First-principles data

Crystal	System	Theory	Remark	Relative energy (rutile = 0) [meV per formula unit]
brookite TiO2 with 2 Al for Ti and 2 Cl for O in 8 formula units	fully optimized lattice, most stable atomic arrangement found	DFT-PBEsol	the same calculation in r2SCAN+rVV10 missed its lab check; these methods wrongly put other TiO2 phases below rutile; the brookite cell's phonons weren't tested	-51.0